Calculated properties

adsorbed Rh(CH<sub>2</sub>CHCH<sub>2</sub>)<sub>3</sub> on Rh(111) with preadsorbed O at 5.1 atoms/nm², 1.57 nm² of surface per periodic cell by rev-vdW-DF2 → minimum adsorbate–surface C–Rh distance 2.19 angstrom, length of the longest Rh-C bond within the adsorbed species 2.40 angstrom, max. C-C bond length (adsorbate) 1.45 angstrom